Relaxed structures from a DFT study of these cases:
- an N vacancy with added OH near the interface of Si3N4 on the polar faces of GaN
- an N vacancy near the interface of Si3N4 on the polar faces of GaN

They can include metastable forms and reference structures, such as a clean host or a free molecule. Learned potentials proposed many of the starting structures, and made any amorphous part.

A periodic cell (Ga75H22N145OSi50, charge +2), relaxed in r2SCAN:
293
Lattice="11.4786 0 0 -0.4415 11.4701 0 -0.2932 -0.2245 23.9293" pbc="T T T"
H 7.247 10.296 0.027
N 10.155 1.228 0.45
N 0.027 6.626 0.547
N 9.179 4.401 0.691
N 6.989 1.964 0.803
N 3.835 2.711 0.843
N 0.757 3.563 0.842
N 6.125 4.978 0.765
N 2.162 8.855 0.834
N 10.534 9.633 0.789
N 4.298 11.09 0.784
N 1.681 0.431 0.85
N 3.052 5.773 0.872
N 8.299 7.352 0.931
N 5.261 8.077 0.896
N 7.414 10.401 1.016
Ga 8.733 2.497 1.251
Ga 10.129 7.837 1.346
Ga 9.228 10.97 1.319
Ga 6.526 0.27 1.445
Ga 0.398 1.677 1.361
Ga 5.687 3.17 1.407
Ga 10.946 4.872 1.421
Ga 4.748 6.261 1.411
Ga 1.779 7.028 1.363
Ga 0.837 10.18 1.386
Ga 3.369 0.899 1.456
Ga 2.578 4.082 1.465
Ga 7.84 5.558 1.459
Ga 3.913 9.335 1.49
Ga 6.994 8.611 1.56
N 0.351 1.74 3.346
N 8.793 2.502 3.276
N 10.963 4.83 3.347
N 10.101 7.844 3.314
N 9.216 10.936 3.305
N 6.53 0.194 3.403
N 3.47 0.945 3.411
N 5.651 3.259 3.371
N 2.565 4 3.413
N 7.871 5.548 3.384
N 4.812 6.315 3.386
N 1.688 7.088 3.354
N 3.906 9.361 3.413
N 0.81 10.121 3.368
N 6.999 8.61 3.468
Ga 7.008 1.994 3.95
Ga 1.677 0.449 3.981
Ga 10.087 1.235 3.989
Ga 3.899 2.732 4.019
Ga 0.798 3.507 3.994
Ga 9.205 4.266 3.976
Ga 6.098 5.028 4.014
Ga 3.021 5.806 3.972
Ga -0.056 6.602 4.011
Ga 8.347 7.332 4.012
Ga 2.119 8.859 4.014
Ga 10.526 9.643 3.969
Ga 7.451 10.425 4
Ga 4.341 11.153 4.048
Ga 5.225 8.081 4.052
N 7.003 1.984 5.932
N 9.21 4.274 5.938
N 3.019 5.806 5.947
N 10.524 9.643 5.942
N 1.684 0.455 5.972
N 10.09 1.221 5.97
N 3.901 2.741 5.978
N 0.805 3.508 5.966
N 6.112 5.031 5.964
N -0.07 6.583 5.969
N 8.34 7.342 5.964
N 5.224 8.094 5.994
N 2.128 8.872 5.972
N 7.45 10.411 5.962
N 4.341 11.156 6
Ga 6.557 0.207 6.587
Ga 3.45 0.964 6.602
Ga 0.377 1.729 6.612
Ga 8.754 2.493 6.571
Ga 5.671 3.242 6.58
Ga 2.582 4.025 6.579
Ga 10.972 4.791 6.572
Ga 7.878 5.552 6.555
Ga 4.782 6.299 6.588
Ga 1.712 7.083 6.583
Ga 10.098 7.875 6.593
Ga 6.999 8.622 6.567
Ga 3.893 9.369 6.602
Ga 0.806 10.143 6.601
Ga 9.209 10.904 6.595
N 8.75 2.498 8.54
N 5.664 3.235 8.543
N 10.983 4.797 8.543
N 7.876 5.564 8.506
N 4.788 6.288 8.545
N 1.716 7.085 8.539
N 6.994 8.624 8.526
N 6.548 0.193 8.561
N 3.454 0.965 8.571
N 0.386 1.726 8.639
N 2.586 4.022 8.552
N 10.104 7.903 8.567
N 3.889 9.355 8.552
N 0.812 10.136 8.594
N 9.209 10.9 8.576
Ga 9.197 4.299 9.116
Ga 6.122 5.014 9.146
Ga -0.051 6.602 9.121
Ga 8.323 7.35 9.107
Ga 5.229 8.08 9.129
Ga 1.735 0.417 9.229
Ga 10.052 1.218 9.153
Ga 6.982 1.977 9.179
Ga 3.9 2.749 9.205
Ga 0.842 3.548 9.178
Ga 3.02 5.803 9.187
Ga 2.139 8.852 9.213
Ga 7.433 10.393 9.18
Ga 4.324 11.136 9.166
Ga 10.542 9.68 9.264
N 10.055 1.23 11.146
N 9.197 4.335 11.051
N 6.138 4.981 11.107
N 3.004 5.801 11.142
N -0.06 6.63 11.068
N 8.345 7.371 11.051
N 5.244 8.045 11.074
N 4.272 11.094 11.109
N 6.994 1.958 11.157
N 3.893 2.753 11.168
N 0.836 3.546 11.242
N 2.143 8.832 11.18
N 7.424 10.393 11.159
N 1.722 0.412 11.273
N 10.547 9.73 11.373
Ga 0.377 1.722 11.458
Ga 10.946 4.865 11.642
Ga 10.09 7.888 11.628
Ga 6.469 0.157 11.716
Ga 8.756 2.568 11.697
Ga 7.86 5.608 11.701
Ga 4.798 6.252 11.702
Ga 6.986 8.588 11.692
Ga 3.934 9.284 11.744
Ga 5.666 3.215 11.775
Ga 1.688 7.05 11.806
Ga 3.508 0.966 11.868
Ga 2.63 4.057 11.928
Ga 9.103 10.983 11.887
Ga 0.937 10.082 12.029
H 3.712 1.107 13.447
H 11.26 1.257 13.376
N 6.097 0.005 13.549
N 8.997 2.933 13.547
N 10.797 5.206 13.582
N 8.113 5.767 13.624
N 5.022 6.101 13.598
O 9.982 7.721 13.641
N 6.992 8.269 13.584
H 0.472 1.102 13.668
N 1.379 7.15 13.73
N 4.058 8.684 13.74
N 2.947 4.291 13.797
N 9.028 -0.016 13.94
N 5.572 3.131 13.865
H -0.009 4.531 14.003
N 1.556 9.811 13.967
H 6.541 3.38 14.095
Si 9.165 4.552 14.089
H 4.264 9.622 14.123
Si 8.343 7.375 14.177
Si 5.486 7.61 14.198
Si -0.176 6.775 14.297
Si 4.556 4.651 14.36
H 0.457 2.646 14.492
Si 2.391 8.343 14.494
H 9.312 10.957 14.508
Si 5.595 1.331 14.589
Si 6.951 11.178 14.62
Si 8.832 1.713 14.728
N 0.545 3.419 15.133
N 7.257 1.379 15.278
Si 2.18 3.912 15.269
Si 0.896 10.582 15.276
N 1.501 0.804 15.479
N 9.203 4.312 15.75
N 10.67 10.62 15.692
N 3.358 2.733 15.836
N 8.489 7.878 15.831
N 4.649 0.452 15.899
N 10.111 1.825 15.903
N 5.703 7.645 15.903
N 6.587 10.173 15.92
N -0.4 6.787 16.008
N 4.7 4.827 16.085
Si 10.615 3.449 16.188
N 2.806 8.036 16.166
Si -0.117 0.779 16.318
Si 3.014 1.172 16.274
H 9.023 5.086 16.377
N 1.944 5.261 16.387
Si 7.039 8.595 16.446
Si 9.801 7.581 16.917
Si 4.38 7.917 16.905
N 1.301 10.031 16.905
Si 5.269 10.862 16.929
Si 4.529 3.334 16.984
H 6.429 2.071 17.08
Si 3.44 5.39 17.206
Si 0.5 5.74 17.171
Si -0.355 10.18 17.323
N 4.251 9.567 17.526
N 11.078 4.202 17.615
Si 2.519 9.159 17.621
N 5.683 2.354 17.719
H 6.812 6.029 17.832
N 2.572 1.348 17.912
N 10.302 8.902 17.949
N -0.144 0.299 18.017
N 9.392 6.418 18.082
N 4.06 6.692 18.1
N 6.846 0.114 18.172
N 3.476 3.993 18.188
N 7.095 8.76 18.15
H 2.081 0.589 18.359
N 0.599 6.744 18.585
H 8.706 2.133 18.74
Si 7.92 5.974 18.8
Si 2.664 2.719 18.938
Si 7.367 10.357 18.887
N 9.65 2.193 19.111
Si 10.059 3.873 19.066
Si 5.894 1.267 19.16
N 8.355 4.411 19.34
N 2.103 8.841 19.339
Si 10.359 0.673 19.441
Si 10.562 6.5 19.38
N 8.976 10.662 19.504
Si 6.501 8.115 19.725
Si 10.101 9.285 19.663
Si 4.277 6.265 19.833
N 4.968 -0.085 19.948
N 1.3 3.016 19.971
Si 1.602 7.258 19.951
N 3.83 2.277 20.095
N 10.932 4.967 20.075
N 5.424 4.887 20.16
N 7.495 6.847 20.246
N 2.562 5.849 20.268
N 9.89 7.756 20.319
N 4.891 7.913 20.27
N 6.637 9.744 20.318
N 6.403 2.46 20.371
Si 7.114 4.025 20.445
N 2.137 0.311 20.502
Si 1.128 4.642 20.623
N -0.033 9.878 20.603
Si 1.714 10.055 20.593
Si 3.772 0.724 20.798
Si 4.894 3.354 20.756
Si 4.775 9.724 20.81
N 10.986 0.923 21.144
Si 1.126 1.586 21.063
H -0.392 10.691 21.122
Si 8.688 7.357 21.48
H 0.16 8.222 21.523
N 0.699 7.356 21.559
N 3.131 9.868 21.681
Si 7.255 10.086 21.923
N 8.359 0.277 22.148
N 7.358 4.295 22.178
N 0.771 4.821 22.327
N 8.201 8.736 22.321
N 4.508 3.628 22.41
N 9.544 6.015 22.365
N 5.524 10.138 22.406
H 7.556 0.82 22.488
N 4.073 0.932 22.472
Si 9.796 1.25 22.511
N 1.671 2.291 22.543
N 10.116 3.025 22.523
H 5.485 6.113 22.561
Si -0.167 6.228 22.655
Si 8.964 4.387 22.843
Si 5.778 4.717 22.945
Si 0.375 3.343 23.049
Si 4.047 10.821 22.964
Si 3.424 2.398 23.052
H 1.927 8.631 23.741
H 10.172 9.395 23.696
H 7.95 7.282 23.849
H 5.008 7.907 23.805

A periodic cell (Ga75H22N145OSi50), relaxed in r2SCAN:
293
Lattice="11.4786 0 0 -0.4415 11.4701 0 -0.2932 -0.2245 23.9293" pbc="T T T"
H 7.261 10.293 0.022
N 10.16 1.231 0.446
N 0.031 6.63 0.547
N 9.18 4.404 0.689
N 1.69 0.431 0.838
N 6.994 1.964 0.793
N 3.839 2.714 0.843
N 0.761 3.567 0.841
N 6.131 4.979 0.768
N 2.173 8.855 0.827
N 10.542 9.634 0.781
N 4.303 11.091 0.783
N 3.062 5.774 0.861
N 8.305 7.354 0.93
N 5.268 8.077 0.893
N 7.422 10.402 1.012
Ga 8.738 2.497 1.255
Ga 10.136 7.839 1.35
Ga 9.237 10.97 1.318
Ga 6.532 0.271 1.446
Ga 0.407 1.677 1.357
Ga 5.694 3.168 1.411
Ga 10.948 4.873 1.421
Ga 4.754 6.261 1.418
Ga 1.788 7.027 1.36
Ga 0.847 10.181 1.382
Ga 3.376 0.9 1.457
Ga 2.586 4.086 1.467
Ga 7.845 5.559 1.464
Ga 3.922 9.337 1.492
Ga 7 8.613 1.559
N 0.365 1.738 3.332
N 8.802 2.5 3.269
N 10.973 4.827 3.339
N 1.703 7.085 3.344
N 10.112 7.841 3.31
N 9.229 10.934 3.295
N 6.542 0.193 3.398
N 3.486 0.944 3.405
N 5.663 3.256 3.371
N 2.58 4 3.408
N 7.88 5.544 3.382
N 4.824 6.315 3.387
N 3.922 9.361 3.411
N 0.825 10.118 3.356
N 7.009 8.61 3.462
Ga 1.693 0.448 3.982
Ga 10.101 1.234 3.988
Ga 7.021 1.99 3.965
Ga 3.911 2.729 4.03
Ga 0.812 3.505 3.995
Ga 9.217 4.262 3.982
Ga 6.108 5.024 4.024
Ga 3.034 5.805 3.984
Ga -0.04 6.596 4.008
Ga 8.355 7.33 4.014
Ga 2.135 8.857 4.015
Ga 10.541 9.642 3.971
Ga 7.464 10.424 4.005
Ga 5.239 8.081 4.063
Ga 4.356 11.154 4.06
N 1.707 0.454 5.949
N 10.109 1.219 5.948
N 7.021 1.977 5.936
N 0.826 3.503 5.949
N 9.225 4.266 5.932
N 3.039 5.802 5.948
N 10.544 9.636 5.929
N 3.918 2.736 5.979
N 6.126 5.024 5.966
N -0.046 6.569 5.951
N 8.346 7.334 5.953
N 5.244 8.093 5.998
N 2.152 8.866 5.96
N 7.469 10.408 5.955
N 4.363 11.154 6.005
Ga 6.581 0.198 6.615
Ga 3.463 0.958 6.625
Ga 0.397 1.722 6.617
Ga 8.778 2.482 6.589
Ga 5.689 3.233 6.598
Ga 2.594 4.019 6.595
Ga 10.992 4.777 6.582
Ga 7.896 5.542 6.565
Ga 4.8 6.297 6.604
Ga 1.728 7.082 6.591
Ga 10.114 7.856 6.573
Ga 7.021 8.627 6.587
Ga 3.91 9.367 6.62
Ga 0.833 10.146 6.598
Ga 9.231 10.907 6.601
N 8.779 2.482 8.54
N 11.005 4.771 8.534
N 7.893 5.547 8.506
N 1.735 7.087 8.537
N 10.118 7.853 8.511
N 7.024 8.634 8.538
N 6.585 0.179 8.58
N 3.471 0.958 8.58
N 0.416 1.72 8.584
N 5.687 3.225 8.551
N 2.603 4.019 8.551
N 4.81 6.291 8.552
N 3.911 9.355 8.56
N 0.853 10.145 8.554
N 9.247 10.902 8.55
Ga 9.221 4.279 9.133
Ga -0.031 6.573 9.114
Ga 8.342 7.338 9.104
Ga 5.257 8.088 9.149
Ga 10.117 1.215 9.201
Ga 7.017 1.967 9.206
Ga 3.914 2.743 9.217
Ga 0.859 3.506 9.223
Ga 6.139 5.007 9.158
Ga 3.034 5.8 9.198
Ga 2.148 8.865 9.234
Ga 10.579 9.635 9.193
Ga 7.503 10.403 9.24
Ga 4.352 11.138 9.189
Ga 1.726 0.431 9.278
N 8.346 7.351 11.043
N 10.114 1.256 11.128
N 9.211 4.319 11.066
N 6.149 4.982 11.111
N 3.027 5.814 11.146
N -0.035 6.587 11.056
N 5.274 8.064 11.088
N 10.613 9.601 11.13
N 4.328 11.098 11.127
N 7.015 1.957 11.174
N 3.908 2.756 11.174
N 0.863 3.544 11.202
N 2.149 8.853 11.196
N 7.553 10.414 11.223
N 1.739 0.428 11.261
Ga 10.98 4.828 11.641
Ga 10.111 7.852 11.562
Ga 8.801 2.526 11.726
Ga 7.877 5.595 11.703
Ga 4.819 6.265 11.704
Ga 7.031 8.621 11.704
Ga 3.938 9.294 11.75
Ga 6.548 0.143 11.759
Ga 0.392 1.732 11.848
Ga 5.68 3.212 11.781
Ga 1.695 7.067 11.799
Ga 3.515 0.956 11.85
Ga 2.617 4.058 11.916
Ga 0.854 10.13 12.033
Ga 9.39 10.981 11.959
H 10.661 11.006 13.055
H 0.317 1.746 13.385
H 3.809 1.162 13.46
N 6.057 0.009 13.573
N 8.911 2.954 13.583
N 10.787 5.204 13.584
N 8.109 5.79 13.628
N 5.009 6.111 13.605
O 9.984 7.734 13.624
N 6.985 8.275 13.593
N 1.376 7.153 13.732
N 5.536 3.163 13.845
N 2.921 4.295 13.801
N 4.055 8.689 13.752
H -0.026 4.534 14.023
N 1.557 9.814 13.983
N 8.907 0.076 14.088
H 6.505 3.38 14.104
Si 9.142 4.563 14.095
H 4.262 9.632 14.123
Si 8.346 7.397 14.168
Si 5.481 7.619 14.2
Si 4.533 4.658 14.35
Si -0.185 6.781 14.283
H 0.412 2.687 14.45
Si 2.379 8.36 14.494
H 9.232 11.025 14.545
Si 5.481 1.342 14.561
Si 6.879 11.245 14.692
Si 8.747 1.739 14.783
N 0.518 3.421 15.165
N 7.127 1.448 15.328
Si 2.151 3.905 15.268
Si 0.846 10.605 15.251
N 1.457 0.814 15.516
N 10.631 10.626 15.719
N 3.335 2.724 15.844
N 9.193 4.353 15.762
N 8.482 7.907 15.831
N 4.58 0.431 15.919
N 5.691 7.646 15.913
N 6.523 10.182 15.948
N 10.044 1.856 15.964
N -0.409 6.804 16.007
N 4.682 4.821 16.085
Si 10.592 3.465 16.196
N 2.794 8.039 16.174
Si -0.163 0.797 16.297
Si 2.962 1.166 16.292
H 9.034 5.141 16.376
N 1.932 5.263 16.396
Si 7.02 8.612 16.441
Si 9.795 7.608 16.912
Si 4.364 7.921 16.911
N 1.281 10.04 16.904
Si 5.215 10.864 16.939
H 6.367 2.038 17.046
Si 4.506 3.328 16.981
Si 3.43 5.389 17.203
Si 0.486 5.75 17.165
Si -0.364 10.205 17.33
N 11.056 4.222 17.629
Si 2.492 9.164 17.611
N 4.228 9.56 17.56
N 5.656 2.345 17.723
H 6.795 6.044 17.837
N 2.546 1.359 17.939
N -0.163 0.319 18.028
N 10.301 8.916 17.962
N 9.377 6.445 18.083
N 4.052 6.689 18.104
N 6.832 0.116 18.181
N 3.467 3.998 18.196
N 7.09 8.763 18.154
H 1.989 0.626 18.352
N 0.588 6.75 18.589
H 8.733 2.141 18.663
Si 7.91 5.991 18.796
Si 2.643 2.733 18.945
Si 7.356 10.362 18.885
N 9.627 2.207 19.145
Si 10.048 3.886 19.07
Si 5.897 1.273 19.153
N 8.341 4.428 19.337
N 2.084 8.847 19.346
Si 10.345 0.685 19.44
Si 10.549 6.515 19.375
N 8.961 10.671 19.519
Si 6.489 8.123 19.722
Si 10.093 9.297 19.665
Si 4.263 6.273 19.828
N 4.957 -0.065 19.954
N 1.27 3.028 19.974
Si 1.589 7.267 19.95
N 3.785 2.306 20.133
N 10.911 4.985 20.086
N 5.412 4.9 20.168
N 2.549 5.858 20.274
N 7.484 6.857 20.25
N 9.883 7.767 20.326
N 4.881 7.92 20.273
N 6.623 9.751 20.319
N 6.382 2.474 20.368
Si 7.101 4.035 20.44
N 2.126 0.316 20.519
Si 1.108 4.654 20.622
N -0.045 9.886 20.619
Si 1.703 10.062 20.596
Si 3.759 0.743 20.801
Si 4.879 3.367 20.758
Si 4.765 9.736 20.806
Si 1.116 1.596 21.065
H -0.401 10.703 21.133
N 10.976 0.931 21.15
Si 8.679 7.368 21.479
H 0.152 8.232 21.53
N 0.691 7.366 21.568
N 3.124 9.871 21.684
Si 7.245 10.095 21.919
N 8.351 0.285 22.156
N 7.356 4.298 22.176
N 0.762 4.83 22.329
N 8.19 8.745 22.323
N 4.51 3.636 22.419
N 9.534 6.026 22.372
N 5.518 10.145 22.405
H 7.553 0.821 22.52
N 4.068 0.937 22.476
Si 9.793 1.257 22.51
N 1.668 2.301 22.544
N 10.114 3.033 22.525
H 5.49 6.117 22.569
Si -0.174 6.237 22.657
Si 8.961 4.393 22.842
Si 5.781 4.719 22.949
Si 0.374 3.352 23.05
Si 4.042 10.826 22.963
Si 3.422 2.404 23.052
H 1.941 8.631 23.735
H 10.178 9.394 23.689
H 7.957 7.279 23.849
H 5.013 7.906 23.802

A periodic cell (Ga75H22N145OSi50, charge +2), relaxed in r2SCAN:
293
Lattice="11.4786 0 0 -0.4415 11.4701 0 -0.2932 -0.2245 23.9293" pbc="T T T"
H 7.256 10.298 0.028
N 10.166 1.239 0.45
N 0.037 6.638 0.551
N 9.189 4.411 0.691
N 1.693 0.439 0.848
N 7 1.971 0.804
N 3.848 2.721 0.848
N 0.768 3.574 0.846
N 6.14 4.986 0.771
N 2.174 8.862 0.839
N 10.546 9.642 0.79
N 4.309 11.098 0.788
N 3.063 5.78 0.874
N 8.311 7.36 0.936
N 5.272 8.083 0.901
N 7.425 10.407 1.018
Ga 8.744 2.505 1.256
Ga 9.239 10.977 1.32
Ga 0.41 1.685 1.363
Ga 5.7 3.177 1.414
Ga 10.955 4.881 1.426
Ga 4.759 6.267 1.418
Ga 1.791 7.035 1.369
Ga 10.14 7.847 1.355
Ga 0.848 10.189 1.39
Ga 6.537 0.277 1.45
Ga 3.38 0.907 1.459
Ga 2.59 4.09 1.473
Ga 7.853 5.566 1.467
Ga 3.924 9.343 1.495
Ga 7.005 8.618 1.565
N 0.362 1.743 3.345
N 8.804 2.506 3.277
N 10.974 4.834 3.349
N 10.113 7.848 3.32
N 9.227 10.939 3.304
N 6.541 0.198 3.408
N 3.481 0.95 3.413
N 5.661 3.262 3.378
N 2.577 4.002 3.418
N 7.883 5.55 3.389
N 4.822 6.318 3.392
N 1.699 7.091 3.36
N 3.917 9.366 3.418
N 0.821 10.126 3.37
N 7.01 8.613 3.472
Ga 1.689 0.453 3.985
Ga 10.098 1.237 3.99
Ga 7.021 1.997 3.956
Ga 3.909 2.734 4.029
Ga 0.808 3.51 3.998
Ga 9.218 4.267 3.984
Ga 6.11 5.03 4.02
Ga 3.032 5.808 3.979
Ga -0.045 6.603 4.018
Ga 8.359 7.334 4.018
Ga 2.129 8.863 4.018
Ga 10.536 9.648 3.974
Ga 7.463 10.428 4.005
Ga 5.236 8.084 4.056
Ga 4.351 11.158 4.053
N 7.018 1.986 5.937
N 9.223 4.27 5.944
N 10.533 9.642 5.945
N 1.695 0.455 5.972
N 10.099 1.218 5.963
N 3.91 2.738 5.99
N 0.815 3.507 5.963
N 6.124 5.029 5.969
N 3.029 5.801 5.953
N -0.059 6.577 5.975
N 8.351 7.338 5.969
N 5.233 8.092 5.999
N 2.139 8.872 5.976
N 7.461 10.41 5.966
N 4.35 11.158 6.006
Ga 6.568 0.209 6.587
Ga 3.455 0.96 6.617
Ga 0.382 1.728 6.615
Ga 8.772 2.487 6.584
Ga 5.684 3.24 6.584
Ga 2.583 4.021 6.59
Ga 10.986 4.782 6.59
Ga 7.893 5.545 6.561
Ga 4.792 6.294 6.59
Ga 1.722 7.082 6.585
Ga 10.11 7.872 6.594
Ga 7.011 8.62 6.568
Ga 3.903 9.369 6.604
Ga 0.816 10.145 6.604
Ga 9.221 10.908 6.605
N 8.771 2.488 8.549
N 5.679 3.231 8.548
N 7.891 5.551 8.514
N 4.797 6.278 8.548
N 1.728 7.083 8.541
N 7.004 8.615 8.525
N 6.557 0.195 8.559
N 3.455 0.955 8.601
N 0.387 1.719 8.605
N 2.584 4.013 8.563
N 11 4.778 8.56
N 10.118 7.89 8.566
N 3.902 9.354 8.558
N 0.822 10.138 8.592
N 9.219 10.9 8.583
Ga 9.213 4.284 9.135
Ga 6.135 5.009 9.147
Ga -0.037 6.585 9.118
Ga 8.337 7.339 9.099
Ga 5.238 8.071 9.122
Ga 1.696 0.433 9.248
Ga 10.087 1.217 9.204
Ga 7.008 1.975 9.185
Ga 3.912 2.754 9.186
Ga 0.845 3.499 9.233
Ga 3.025 5.794 9.187
Ga 2.144 8.855 9.21
Ga 7.439 10.392 9.172
Ga 4.347 11.13 9.161
Ga 10.554 9.671 9.253
N 8.356 7.355 11.046
N 9.211 4.316 11.081
N 6.148 4.976 11.114
N 3.016 5.793 11.143
N -0.042 6.616 11.07
N 5.248 8.034 11.067
N 7.41 10.382 11.142
N 4.312 11.084 11.142
N 10.068 1.207 11.164
N 7.012 1.961 11.156
N 3.909 2.749 11.174
N 2.157 8.83 11.178
N 1.706 0.41 11.267
N 0.843 3.506 11.251
N 10.568 9.704 11.341
Ga 10.983 4.84 11.621
Ga 10.107 7.874 11.606
Ga 3.483 0.95 11.653
Ga 8.782 2.524 11.74
Ga 7.873 5.596 11.699
Ga 4.807 6.246 11.7
Ga 6.991 8.574 11.662
Ga 3.942 9.265 11.741
Ga 6.508 0.175 11.757
Ga 5.691 3.208 11.78
Ga 1.702 7.049 11.8
Ga 9.122 10.951 11.84
Ga 0.345 1.699 11.876
Ga 2.615 4.051 11.92
Ga 0.944 10.089 12.017
H 0.231 1.506 13.413
H 3.768 1.173 13.504
N 6.156 0.212 13.608
N 8.998 2.973 13.565
N 10.84 5.237 13.594
N 8.14 5.784 13.649
N 5.056 6.118 13.597
O 9.999 7.739 13.635
N 7.015 8.256 13.56
N 1.403 7.173 13.73
N 4.084 8.704 13.736
N 5.516 3.102 13.845
N 2.998 4.304 13.78
H 8.155 9.874 13.779
N 8.472 10.855 13.839
H 0.044 4.561 14.003
Si 9.233 4.593 14.009
N 1.578 9.835 13.96
H 6.498 3.151 14.129
H 4.294 9.629 14.141
Si 8.363 7.389 14.179
Si 5.51 7.628 14.194
Si 4.605 4.66 14.34
Si -0.153 6.815 14.292
Si 5.057 1.279 14.39
H 0.511 2.661 14.451
Si 2.411 8.37 14.493
H 9.277 10.805 14.501
Si 7.425 -0.01 14.736
N 0.622 3.457 15.087
Si 8.783 2.369 15.166
Si 2.243 3.942 15.248
Si 0.897 10.602 15.264
N 1.499 0.811 15.52
N 7.475 1.483 15.509
N 9.198 4.12 15.704
N 10.67 10.625 15.693
N 3.39 2.702 15.809
N 8.497 7.935 15.82
N 4.554 0.402 15.894
N 5.723 7.688 15.896
N 6.547 10.251 15.883
N 10.224 1.9 15.999
N -0.397 6.806 16.001
N 4.73 4.811 16.072
Si 10.814 3.467 16.217
N 2.827 8.052 16.162
Si -0.097 0.769 16.323
Si 2.967 1.173 16.331
H 8.78 4.724 16.407
N 1.987 5.289 16.376
Si 7.041 8.681 16.418
Si 9.793 7.6 16.913
Si 4.399 7.937 16.906
N 1.303 10.02 16.893
Si 5.25 10.872 16.92
H 6.391 1.994 17.032
Si 4.549 3.318 16.97
Si 3.484 5.396 17.199
Si 0.549 5.806 17.164
Si -0.345 10.175 17.321
N 4.257 9.575 17.545
N -0.353 4.285 17.618
Si 2.527 9.172 17.623
N 5.676 2.313 17.698
H 6.829 6.036 17.821
N -0.122 0.285 18.029
N 2.536 1.387 17.952
N 10.3 8.909 17.953
N 9.401 6.428 18.072
N 4.096 6.698 18.092
N 7.105 8.792 18.132
N 6.838 0.116 18.177
N 3.498 3.991 18.165
H 1.981 0.658 18.376
N 0.619 6.787 18.585
H 8.748 2.159 18.736
Si 7.931 5.995 18.798
Si 7.373 10.377 18.886
Si 2.671 2.756 18.961
N 9.694 2.221 19.104
Si 10.084 3.903 19.077
Si 5.909 1.27 19.157
N 8.37 4.425 19.327
N 2.117 8.863 19.345
Si 10.38 0.685 19.441
Si 10.576 6.533 19.368
N 8.981 10.685 19.509
Si 6.509 8.138 19.711
Si 10.106 9.307 19.665
Si 4.294 6.284 19.832
N 4.971 -0.062 19.953
N 1.296 3.047 19.977
Si 1.617 7.285 19.961
N 3.822 2.308 20.121
N 10.947 5.005 20.076
N 5.436 4.902 20.156
N 7.502 6.868 20.236
N 2.575 5.87 20.264
N 9.896 7.774 20.316
N 4.902 7.931 20.264
N 6.645 9.76 20.316
N 6.41 2.478 20.355
Si 7.127 4.038 20.44
N 2.143 0.331 20.516
Si 1.138 4.67 20.634
N -0.025 9.894 20.607
Si 1.723 10.077 20.599
Si 3.777 0.748 20.806
Si 4.908 3.371 20.763
Si 4.782 9.744 20.81
N 10.996 0.939 21.148
Si 1.134 1.607 21.073
H -0.383 10.706 21.128
Si 8.696 7.374 21.478
H 0.171 8.242 21.525
N 0.709 7.375 21.563
N 3.14 9.883 21.684
Si 7.263 10.102 21.921
N 8.368 0.293 22.15
N 7.373 4.306 22.172
N 0.78 4.841 22.334
N 8.209 8.752 22.318
N 4.528 3.643 22.417
N 9.552 6.032 22.365
N 5.534 10.153 22.405
H 7.569 0.827 22.514
N 4.085 0.947 22.479
Si 9.807 1.264 22.516
N 1.685 2.313 22.547
N 10.131 3.041 22.523
H 5.508 6.125 22.565
Si -0.16 6.248 22.662
Si 8.977 4.4 22.845
Si 5.797 4.728 22.953
Si 4.057 10.834 22.969
Si 3.439 2.413 23.058
Si 0.388 3.361 23.055
H 1.939 8.637 23.746
H 10.184 9.401 23.698
H 5.018 7.912 23.81
H 7.962 7.285 23.854
